crystal & space group & case & method & remark & result \\
\hline
amorphous InZnO_x (In/Zn = 5/1) & - & O atom (bonded to 4 In; 3.19 Å from the defect) at interstitial H (charge +1; as a hydroxyl; nearest metals In at 2.7 Å, Zn at 2.7 Å, In at 2.8 Å, In at 2.9 Å and In at 3.2 Å) & HSE06 on r2SCAN geometries & such values missed their lab check; a learned potential made the glass; includes a lasting rearrangement of the glass & ¹⁷O quadrupolar coupling constant C_Q -1.57 MHz \\
reaction Ir(cyclo[CCHCHCHCH])(C2H4)2* → Ir(C2H4)2* + cyclo[CCHCHCHCH]* on Si-terminated IrSi(011) (axes b < a < c) & - & - & harmonic transition-state theory on optB88-vdW//rev-vdW-DF2 & the same calculation in rev-vdW-DF2 missed its lab check on barriers; an adsorbate's ring lies on the surface, and has nearly left its metal & log10(k$_{f}$/s⁻¹) at 200 °C 3.0; log10(k$_{f}$/s⁻¹) at 300 °C 4.8; log10(k$_{f}$/s⁻¹) at 400 °C 6.1 \\
zinc-blende SiC & - & Na atom occupying a C lattice site, charge state +2, 1 unpaired electron, off-center Na, free-carrier scattering neglected & HSE06 (partly with r2SCAN force constants) + T-matrix and Boltzmann transport & the same calculation in r2SCAN missed its lab check on dopants that give free carriers; the defect's scattering is probably a little low; leaves out scattering by the defect's spin or reorientation; from a small supercell, whose images affect the defect strongly; rough, as an atom is too loosely held to be harmonic & defect density threshold for 10% suppression of κ$_{ph}$ at T = 300 K 2.6e+18 per cm³; defect density threshold for 50% suppression of κ$_{ph}$ at T = 300 K 4e+19 per cm³ \\
monoclinic HfO$_{2}$ & P2$_{1}$/c & interstitial H paired with an Y atom occupying a Hf lattice site, charge-state-specific ground-state geometry & HSEsol & not checked against measurements & P$_{min}$ (q = 0), lowest principal value of the elastic dipole tensor P$_{ij}$ (P > 0 for expansion) 5.3 eV; middle principal value of the elastic dipole tensor P$_{ij}$ at q = 0 (positive = expands the crystal) 9.4 eV; elastic dipole tensor, max. principal value (q = 0, > 0 for expansion) 14.3 eV \\
the reaction Rh(EtCp)(chd)* → Rh(chd)* + (EtCp)* on Rh(111) precovered with 10.2 H per nm² & - & 1.57 nm² cell, chd: 1,3-cyclohexadiene & r2SCAN+rVV10//rev-vdW-DF2 & the same calculation in rev-vdW-DF2 missed its lab check on clean surfaces' barriers; DFT didn't follow the whole path; the saddle is mainly another motion than the bond's breaking; the slab's lower magnetic state isn't used & activation energy from the adsorbed reactant 0.42 eV \\
SiH$_{4}$* → SiH$_{3}$* + H* on Ru(0001) precovered with 11.8 F/nm² & - & 1.02 nm² of surface per periodic cell & harmonic transition-state theory on r2SCAN+rVV10//rev-vdW-DF2 & the same calculation in rev-vdW-DF2 missed its lab check on clean surfaces' barriers; an adsorbed state may be short-lived; the barrier may be too high, as the path starts above the reactants' lowest state; the layer rearranges into a higher form than its reference, and a lower one may exist; a lower path, on which other bonds change too, may exist; the barrier may be too low, as DFT didn't follow the whole path & base-10 logarithm of the per-site reverse rate constant in s⁻¹ at 300 °C and unit coverages 9.9 \\
hydrogen-terminated germanium (111) with one Ge-H bond per top-layer atom & - & etch step (*Ge)2GeBr2 + HBr(g) → (*Ge)GeBr3 + *GeH (HBr breaking the Ge-Ge back bond; once the site has reacted with 1 HBr), computational cell spanning 1.25 nm² in the surface plane & transition-state theory on rev-vdW-DF2//r2SCAN+rVV10 & r2SCAN+rVV10 missed its lab check on barriers & log base 10 of the number of barrier crossings per second per open site from the gas at 25 °C and 1 Torr -17.2; log base 10 of the number of barrier crossings per second per open site from the gas at 250 °C and 1 Torr -8.4; log base 10 of the number of barrier crossings per second per open site from the gas at 600 °C and 1 Torr -3.5; base-10 logarithm of the first-order rate constant in s⁻¹ for reaction of the adsorbed reactant at 25 °C -11.7; base-10 logarithm of the first-order rate constant in s⁻¹ for reaction of the adsorbed reactant at 250 °C -1.2; base-10 logarithm of the first-order rate constant in s⁻¹ for reaction of the adsorbed reactant at 600 °C 4.5 \\
amorphous GaZnO_x (Ga/Zn = 2/1) & - & O atom (neighbours Ga at 1.84 Å (which has 4 O), Zn at 1.95 Å (4 O), Ga at 1.96 Å (5 O)), quenched, defect-free, sample ID 8, 1 eV broadening applied, energy calibrant: measured ZnO peak & r2SCAN with a full core hole & not checked against measurements; a learned potential made the glass & O K-edge absorption cross section at the 1st of 2 peaks 1.13 Mb; X-ray absorption cross-section σ at the 2nd of 2 O K-edge peaks 0.74 Mb \\
bare Pt(111) & - & Cl atom (bonded to 3 Pt of the surface) of the adsorbed product of the step SiCl4 → SiCl3* + Cl*, coverage 0.94 per nm² & PBEsol ΔSCF on r2SCAN+rVV10 geometries & not checked against measurements; the program warned about the relaxation's electronic state; the product may have lower forms & Cl 2p3/2 binding energy shift relative to Cl bonded to Si in gas-phase SiCl$_{4}$ (work function of the adsorbate-free surface added) -2.29 eV \\
Si(100)-(2×1) passivated with one F per dimer atom (two per dimer) & - & etch step (*Ge)2(*SiF)SiF + F(g) → (*Ge)(*SiF)SiF2 + *Ge• (F• breaking the Si-Ge back bond, from the Si side; Ge in place of two of the site's Si neighbours), simulation cell with a 1.18 nm² cross-section parallel to the surface & HSE06-D3(BJ)//r2SCAN+rVV10 & not checked against measurements; its electronic state is in doubt & reaction energy relative to the separated reactants -3.62 eV \\
interstitial O in amorphous In-Ga-Zn oxide (In:Ga:Zn = 3:2:1) & - & - & r2SCAN & a learned potential made the glass; not checked against measurements; it may sooner change its charge at some sites; a lower hop is often missed & standard deviation over sites of the lowest single-hop barrier (charge -2, the spare oxide ion moves on) 0.26 eV \\
(0001)-oriented wurtzite Al$_{0.67}$Sc$_{0.33}$N between shorted (110)-oriented molybdenum electrodes & - & 8 cation planes thick, ordered alloy with zigzag chains of the rarer cation, bcc Mo strained to fit the film, single domain, with Ga in place of all the outermost cations at its top interface & PBEsol on r2SCAN+rVV10 geometries & not checked against measurements; an interface reacted; such voltages were far off in lab checks, mostly with the wrong sign & built-in voltage V$_{bi}$ (top minus bottom electron barrier, D = 0) 0.10 V \\
low-cristobalite SiO$_{2}$(101) (single-silanol coverage: 4.9 nm⁻²) & - & band of the O-H stretch of OH bonded to Si (one mode per cell) at the reacting site before the step Hf-O-H* + HfCl4 → Hf-O-HfCl3* + HCl (earlier: HfCl4 binds at O-H and loses Cl as HCl, then H2O replaces the grafted group's Cl with OH, releasing HCl (three times)), cell covering 1.6 square nanometres & PBEsol & - & mean bond length ⟨r⟩ of the stretching bonds 0.975 angstrom \\
ZnF2(110) with one added ZnF2 unit & - & reaction Zn(HCOO)2* → Zn(HCOO)2(g) at the added Zn atom (originally bonded to 5 F), 1.65 nm² cell & rev-vdW-DF2//r2SCAN+rVV10 & not checked against measurements & energy cost of releasing the etch product from the surface into the gas phase 2.44 eV \\
amorphous form of In$_{2}$O$_{3}$ & - & O atom (bonded to 3 In; to 4 In without the defect; 3.35 Å from the defect) at an O vacancy holding one H (charge +1; as H on metal; the missing O was bonded to 4 In; nearest metals In at 2.3 Å, In at 2.4 Å, In at 2.5 Å, In at 2.6 Å and In at 3.5 Å) & r2SCAN & such values missed their lab check; a learned potential made the glass & ¹⁷O quadrupolar coupling constant C_Q 5.34 MHz; EFG asymmetry parameter η 0.29 \\
amorphous InGaO_x (In/Ga = 3/1) & - & In atom (bonded to 6 O; 3.65 Å from the defect) at an O vacancy (charge 0; the missing O was bonded to 3 In and 1 Ga; nearest metals Ga at 1.6 Å, In at 2.0 Å, In at 2.3 Å, In at 2.7 Å and Ga at 3.4 Å) & r2SCAN & such values missed their lab check, which had only other elements; a learned potential made the glass; it may ionize in a larger cell & ¹¹⁵In C_Q -179 MHz; EFG asymmetry parameter η 0.82 \\
the reaction SiCl4* → SiCl3* + Cl* on Si-terminated Mo3Si(110) precovered with 7.4 Cl per nm² & - & 1.35 nm² cell & harmonic transition-state theory on RPBE//rev-vdW-DF2 & the layer rearranges into a higher form than its reference, and a lower one may exist; may be too fast, as any rise to the separated fragments isn't counted & log10 of the reactive sticking coefficient at 300 °C, neglecting site blocking by the layer -31.2 \\
clean InN(000-1)-2×2 with In adatoms & - & reaction C3H8(g) → CH(CH3)2* + H* (dissociative adsorption; CH(CH3)2 goes to the In adatom and H to the N rest atom) at an adatom and the nearest rest atom (bare In and bare N), 1.30 nm² cell & rev-vdW-DF2//r2SCAN+rVV10 & r2SCAN+rVV10 missed its lab check on barriers; a spin crossing wasn't calculated & surface reaction barrier from the adsorbed reactant, E$_{act}$ 0.45 eV; apparent barrier referenced to separated reactants 0.13 eV; reverse barrier 2.18 eV; overall reaction barrier, maximum energy rise from any state to a subsequent state 0.45 eV \\
bare Mo(110) surface & - & C atom (bonded to 2 H, C and P) of intact adsorbed BuPO3H2, areal coverage of 0.65 per square nanometer & PBEsol ΔSCF on r2SCAN+rVV10 geometries & not checked against measurements; a charge-transfer final state, so the main line may lie higher & core-level C 1s binding-energy shift (relative to C bonded to 2 H, C and P in gaseous BuPO3H2, after adding the adsorbate-free surface's work function) -0.12 eV \\
amorphous Si$_{2}$N$_{2}$O network & - & reaction Si-N + HCl → Si-Cl + H-N of one molecule with one Si-N bond, at one 1.72 Å bond picked for a low transition state, with the attacked Si bonded to 1 O and 3 N, and the leaving N to 3 Si at angles of 87° and 122° to the bond, with the molecule beside it, before it reacts & r2SCAN+rVV10 & a learned potential made the glass & attacked-Si Bader charge 3.13 e; leaving N Bader charge -2.26 e; q$_{Bader}$(Cl of the molecule) -0.38 e; AIM charge on the hydrogen atom being transferred 0.32 e \\
cubic ScAl & Pm$\bar{3}$m & beryllium impurity atoms dissolved, chemical-potential range limited by precipitation of the pure elements or by vacancies forming spontaneously, without other compounds as competing phases & PBEsol on r2SCAN geometries & the same calculation in r2SCAN missed its lab check; may not be converged with the cell's size; this route is in doubt & equilibrium activation energy for diffusion by the Sc vacancy mechanism, relative to its most stable site (Sc-rich limit) 4.55 eV; Al-rich equilibrium activation enthalpy of diffusion via V_Sc, with its most stable site as the zero of energy 1.78 eV \\
surface decomposition of CH$_{3}$O* to CH$_{3}$* + O* on the Si termination of Mo$_{5}$Si$_{3}$(110) & - & - & rev-vdW-DF2 & not checked against measurements & reaction energy E$_{rxn}$, non-interacting separate adsorbates -0.98 eV \\
the third intermediate in the aqueous cleavage of the Si-Ge bond of SiF3-Ge(GeH3)3 (a cluster model of SiGe) by F⁻ & - & 3 further explicit waters, etchant at 1 mol/L, associative path; at this point: with the bond broken and a new group on the center & ωB97M-V/SMD//B3LYP-D4 & - & IAO charge on the central Si atom 2.08 e; intrinsic atomic orbital (IAO) charge of the departing germanium -0.43 e; Wiberg bond order (WBO) of the new silicon–oxygen bond 0.58 \\
single Ir adatom at a close-packed step on the Ag(100) surface & - & - & RPBE & the same calculation in r2SCAN+rVV10 missed its lab check on metal adatoms; the adatom is metastable, as it's lower once it enters or rearranges the surface & energy change on adsorbing a free atom at the step's foot (negative if bound) -3.598 eV \\